Calculated properties

compound; space group; theory; remark; magnetic moment [μ_B/atom]
Fe2RbP2; #139; revTPSS; the magnetic order is undecided; 0.24
Y4BS3; #166; r2SCAN+rVV10; the magnetic order is undecided; 0.08
Mo2SbS2; #11; r2SCAN; -; 0.00
Au31TlS16; #166; B3LYP; -; 0.00